Computed values

(0001) surface of β-Si3N4 with NH2 and NH coverages of 6.0 and 6.0 nm⁻², surface N atom (bonded to H and Si, and to Si of the adsorbate; donating an H bond to N; level with the adsorbate-free surface's top heavy atom) beside the adsorbed product of the step N-SiH2(NEt2)* + H → N-SiH2(NEtCHMe)* + H2 (earlier: SiH2(NEt2)2 binds at N-H and loses NEt2 as HNEt2), coverage 0.67 per nm² | r2SCAN+rVV10 (remark: the product may have lower forms) | bonded N–H distance 1.02 Å | bonded N–Si distance 1.73 Å | N–Si(ads) bond length 1.70 Å | H···acceptor distance of the hydrogen bond donated to N 2.02 Å
gas-phase dissociative electron attachment e⁻ + GeMe2 → GeMe⁻ + CH3 | ωB97M-V//ωB97X-D3(BJ) (remark: not checked against measurements; a structure keeps a stray imaginary mode) | Eth (thermochemical, 0 K) 2.02 eV
Hf(NH2)Cl3 adsorbate on the Hf/N-terminated HfN(100) facet | rev-vdW-DF2 (remark: the program warned about an electronic state) | intramolecular N–H bond length of the adsorbed species 1.02 Å
gaseous Co(MeCp), name: (methylcyclopentadienyl)cobalt | binary-encounter-Bethe (BEB) theory on Hartree-Fock orbitals with an ωB97M-V threshold (remark: not checked against measurements; Hartree-Fock's electronic state may differ from DFT's) | 8 eV total electron ionisation (EI) cross-section 0.252 Å² | 10 eV total electron ionisation (EI) cross-section 1.06 Å² | 12 eV total electron ionisation (EI) cross-section 1.88 Å² | 15 eV total electron ionisation (EI) cross-section 3.37 Å² | 20 eV total electron ionisation (EI) cross-section 6.58 Å² | 30 eV total electron ionisation (EI) cross-section 11.5 Å²
dipolar dissociation (DD) channel e⁻ + PdOBr → Br⁻ + [PdO]⁺ + e⁻ (gas phase) | r2SCAN-D4//ωB97X-D3(BJ) (remark: not checked against measurements) | Eth (thermochemical, 0 K) 8.47 eV
SiHF3 adsorbed on the TiSi2 (131) facet terminated by silicon and titanium (C54 structure, a axis shortest, c axis longest) | detailed balance with unit sticking on RPBE//rev-vdW-DF2 (remark: the same calculation in rev-vdW-DF2 missed its lab check on binding energies; some starts fell apart, so it may be short-lived) | common logarithm of the desorption rate coefficient k_des in s⁻¹ at 200 °C 12.0 | common logarithm of the desorption rate coefficient k_des in s⁻¹ at 300 °C 12.7 | common logarithm of the desorption rate coefficient k_des in s⁻¹ at 400 °C 13.2
reaction iPr-amd* → CH3CH(CH3)NC(CH3)NC(CH3)CH3* + H* on Al/Ni-terminated NiAl(110), iPr-amd: N,N'-diisopropylacetamidinate | rev-vdW-DF2 | transition-state C–H bond length for the bond being broken 1.65 Å | abs(ν_imag) at the TS, rigid slab 628 cm-1 | net Bader charge on the adsorbate in the activated complex -1.41 e | E_ZPE(TS) − E_ZPE(IS) -0.21 eV
Mo(110) (clean surface), O atom (bonded to C, and to 2 Mo of the surface) of intact adsorbed CO, coverage 0.89 per nm² | r2SCAN on r2SCAN+rVV10 geometries | ground-state Bader charge of O -1.19 e | Bader charge on O in the core-hole state, including the charge of the hole -0.79 e | screening electrons gained by the adsorbate with the core hole (Bader count, which overstates charge transfer) 0.86
the aqueous equilibrium [CoCl2(H2O)4] ⇌ [CoCl2(OH)(H2O)2]⁻ + H2O + H⁺ | ωB97M-V/SMD//B3LYP-D4 with 12 explicit outer waters (remark: this method missed its lab check; the method's mean absolute error on like measurements is 1.6 log units) | dissociation constant (pKa, 25 °C) 10.4 | standard free energy of reaction (ΔG°_r, 25 °C) 59.5 kJ mol⁻¹
polar Pca2₁ ZrO2 with cation-site fractions of 3.12% La and 3.12% Nb, stress-free, one quasi-random Zr30LaNbO64 cell, single domain, axis 1 the long one and 3 along the polarization as counted from fluorite | HSE06 (remark: not checked against measurements) | second-order elastic constant C44 86 GPa | second-order elastic constant C55 76 GPa | second-order elastic constant C66 115 GPa
corundum (Al2O3), pair made of F replacing O and an interstitial H atom (F_O–H_i), charge -2, C1 symmetry, local vibrational mode: the highest of 3, an asymmetric Al-H-Al stretch | r²SCAN (remark: rough, as the stretch pulls hard on its neighbours) | harmonic frequency 2524 cm-1 | harmonic wavenumber for a supercell of 80 lattice sites with single-k-point sampling 2506 cm-1 | harmonic frequency with the defect's H replaced by D 1802 cm-1
Si(100)-(2×1):F with F–Si–Si–F dimers, surface F atom (bonded to Si, and to Al of the adsorbate; level with the adsorbate-free surface's top heavy atom) beside reacted AlMe2Cl (split into CH3AlClF (with F from the slab, on F) and CH3 (on Si)), coverage 0.85 per nm² | HSE06 ΔSCF on r2SCAN+rVV10 geometries (remark: its lab check passed, but had no case like this; other products may be lower) | F 1s binding energy (referenced to the vacuum level of the adsorbate-free surface, calibrated to one measured line) 693.31 eV
Co(0001) (clean surface), Cl atom (in AlCl; bonded to Al) of reacted AlCl3 (split into AlCl (on Co) and 2 × Cl (on Co)), coverage 1.19 per nm² | RPBE ΔSCF on r2SCAN+rVV10 geometries (remark: not checked against measurements; other products may be lower) | Cl 2p3/2 BE shift (after adding the work function of the surface without adsorbates, reference: Cl attached to Al in AlCl3 vapor) -2.63 eV
bare (111) face of Pt, one impact of a neutral 14.3 eV Xe atom, incident at 45° from the normal, on a line that passes 1.30 Å from Pt at the top and 0.93 Å from Pt at the top, slab at 0 K, depths below the host's highest atom, negative above it | r2SCAN molecular dynamics (remark: one trajectory, not a mean) | kinetic energy of the projectile at t = 1.3 fs 14.35 eV | kinetic energy of the projectile at t = 16.5 fs 14.38 eV | kinetic energy of the projectile at t = 30.6 fs 14.41 eV | kinetic energy of the projectile at t = 44.8 fs 14.32 eV | kinetic energy of the projectile at t = 59 fs 13.89 eV | kinetic energy of the projectile at t = 73.6 fs 12.56 eV
gas-phase ion-pair formation e⁻ + NbMe4 → NbMe3⁺ + CH3⁻ + e⁻ | ωB97M-V//ωB97X-D3(BJ) (remark: not checked against measurements) | Eth (thermochemical, 0 K) 9.26 eV
reaction WOCl4(OH2)(g) + e⁻ → WOCl4⁺(g) + H2O(g) + 2e⁻ | r2SCAN-D4//ωB97X-D3(BJ) (remark: not checked against measurements) | Eth (thermochemical, 0 K) 10.81 eV